Simulation summary

Ba3Ag3Al2CdGe6 (space group F222)
functional: PET-OMAD-S (machine-learned potential)
maximum zone-centre vibrational frequency of the computational cell: 253.8 cm-1
ΔE_mix vs. I-4m2 BaAgAlGe2 and I-4m2 BaAgCdGe2: -8.008 meV atom⁻¹